First-principles data

We ran GGA-PBE on InGa3As2Sb2 (Pm) (remark: doubtful: it includes the strain energy of another functional's geometry) and found that its formation energy is -0.19 eV/atom.

When In3AlAs2P2 (Amm2) (1 + 1 superlattice) is calculated with r2SCAN+D4, the mean electron effective mass is 0.07 m_e.

We ran PET-MAD-S 1.6 (machine-learned potential) on Ag₅CuInSn (Pm, no. 6) (superlattice period 2 + 2) and found that its formation energy is 0.03 eV/atom.

When CsSnIBr2 (P4/mmm) is calculated with r²SCAN, the lattice constant a is 5.846 Å, the lattice constant c is 6.258 Å, the density is 4.179 g/cm³, the mean distance to the nearest neighbour is 3.206 Å and the mean distance from I to its 2 nearest neighbours is 3.129 Å.

We ran PET-MAD-S 1.6 (machine-learned potential) on ZnCdHg₄S₂Te₄ (P3m1, no. 156) (superlattice period 1 + 1) and found that its formation energy is -0.32 eV/atom.

We ran PET-OMAD-S (machine-learned potential) on ordered PdGe₀.₅Si₀.₅ (Pmc2₁, no. 26) and found that its shear modulus (Hill average) is 52.46 GPa, its Young's modulus (Hill average) is 140.6 GPa, its highest zone-centre vibration of the computed cell is 344.5 cm⁻¹, its Poisson's ratio (Hill average) is 0.340, its longitudinal speed of sound in a polycrystal is 5.025 km/s and its transverse speed of sound in a polycrystal is 2.473 km/s.

We ran PBE+D3(BJ) on a two-dimensional crystal of SnS₂ (bilayer, one layer rotated by 180°, S directly above Sn) and found that its electron affinity is 5.30 eV.

Measurements on YNbO4 (C2/c) find a band gap of 4.1 eV. We ran GW (G₀W₀@PBE) on YNbO₄ (P2₁, no. 4) and found that its calculated band gap is 4.37 eV.